First-principles data

[DFT-LDA] trigonal HfVI₆ (hafnium vanadium iodide) (space group P-31m, no. 162) (remark: not the ground state; doubtful: it includes the strain energy of another functional's geometry): E_f = -1.08 eV/atom
[HSE06 hybrid DFT] Co3Ag2Ni3 (space group P3m1): E_f = 0.07 eV/atom
[r2SCAN meta-GGA] rhombohedral Ca₃Sc₄O₉ (calcium scandium oxide) (space group R-3, no. 148): E_f = -3.54 eV/atom
[DFT (PBEsol)] tetragonal KBiW₂O₈ (potassium bismuth tungsten oxide) (space group I-4, no. 82): E_f = -2.03 eV/atom
[r2SCAN meta-GGA] orthorhombic HgBe₂ZnS₂Se₂ (space group Cmm2, no. 35): E_f = -0.75 eV/atom
[r2SCAN+rVV10] trigonal Ti₄SSe₇ (space group P3m1, no. 156): E_f = -1.35 eV/atom
[HSE06 hybrid DFT] tetragonal Ru-Rh-Ga compound RuRhGa₂ (space group P4/mmm, no. 123): E_f = -0.76 eV/atom
[rev-vdW-DF2] Ga5N3PAs (space group Imm2) (remark: doubtful: it includes the strain energy of another functional's geometry): E_f = -0.28 eV/atom
[DFT-LDA] orthorhombic Cu₂CdTiS₂Se₂ (space group Fmm2, no. 42) (remark: doubtful: it includes the strain energy of another functional's geometry): E_f = -0.65 eV/atom
[SCAN+rVV10] orthorhombic Ta-Mo-Au-Pt compound TaMoAuPt (space group Pmmm, no. 47): E_f = -0.33 eV/atom
[r2SCAN+rVV10] monoclinic Li₅InO₄ (lithium indium oxide) (space group P2/m, no. 10): E_f = -2.00 eV/atom
[vdW-DF2] trigonal ZrVS₃Te (space group P3m1, no. 156): E_f = -1.06 eV/atom
[BLYP] tetragonal Fe-Ir-Cd compound FeIr₂Cd₃ (space group P4/mmm, no. 123) (remark: not the ground state; doubtful: it includes the strain energy of another functional's geometry): E_f = 0.28 eV/atom
[MACE-MPA-0 (machine-learned potential)] L12 HfPt3 (space group Pm-3m): E_f = -1.10 eV/atom [experimental value: HfPt3 (P63/mmc): formation enthalpy = -513 kJ/mol, or -1.33 eV/atom (298 K)]
[SevenNet-0 (machine-learned potential)] gamma-Ge₃N₄ (space group Fd-3m, no. 227): E_f = -0.01 eV/atom [experimental value: Ge3N4 (phase not stated): formation enthalpy = -61.9 kJ/mol (298 K)]
[DFT (PBEsol)] cubic TiNiSi (titanium nickel silicide) (space group F-43m, no. 216): E_f = -0.82 eV/atom
[DFT-LDA] tetragonal MgBePb₂P₄ (magnesium beryllium lead phosphide) (space group I-4, no. 82): E_f = -0.03 eV/atom
[HSE06 hybrid DFT] tetragonal Au₂In₂BiSb (gold indium bismuth antimonide) (space group P-4m2, no. 115): E_f = -0.10 eV/atom
[DFT-LDA] rhombohedral CsSbSTe (space group R3m, no. 160): E_f = -0.65 eV/atom
[TM] orthorhombic Al₂PSb (space group Pmc2₁, no. 26): E_f = -0.24 eV/atom
[GAM] trigonal MoTi₅C₄Si₂ (space group P3m1, no. 156) (remark: doubtful: it includes the strain energy of another functional's geometry): E_f = -0.39 eV/atom
[SevenNet-0 (machine-learned potential)] monoclinic AlGa₃N₃P (space group Cm, no. 8): E_f = -0.36 eV/atom
[MS1] MoPdGe (space group P-62m) (remark: doubtful: it includes the strain energy of another functional's geometry): E_f = -0.19 eV/atom
[r2SCAN meta-GGA] WVSiGe3 (space group Amm2): E_f = -0.06 eV/atom
[PET-OMAD-S (machine-learned potential)] rhombohedral Ge₂SeTe (space group R-3m, no. 166): E_f = -0.16 eV/atom
[rVV10] PtNiSe4 (space group P2/m): E_f = -0.29 eV/atom
[DFT (PBEsol)] trigonal Ba₂SrAs₂ (barium strontium arsenide) (space group P-3m1, no. 164): E_f = -1.06 eV/atom
[DFT (PBEsol)] cubic LiAsF₆ (space group Fm-3m, no. 225): E_f = -2.40 eV/atom
[WC] tetragonal Rh-Zn-Al compound Rh₄Zn₃Al (space group I4/mmm, no. 139): E_f = -0.67 eV/atom
[r2SCAN+D3(BJ)-ATM] rhombohedral In₄AlN₂Sb₃ (space group R3m, no. 160): E_f = 0.08 eV/atom
[RPA@PBEsol] AuLi3 (space group Pm-3m) (remark: doubtful: it includes the strain energy of another functional's geometry): E_f = -0.32 eV/atom
[r2SCAN meta-GGA] tetragonal HfTiWN₃ (hafnium titanium tungsten nitride) (space group I4mm, no. 107): E_f = -1.24 eV/atom